compound	space group	functional	Ziman resistivity ρe-ph at T = 77 K (r²SCAN plus SOC correction, if any) [micro-ohm cm]
BiCu₃S₄	Pmn2₁	the Boltzmann equation for a metal (r²SCAN, scaled by Ziman's formula, with PBEsol's spin-orbit correction)	43.88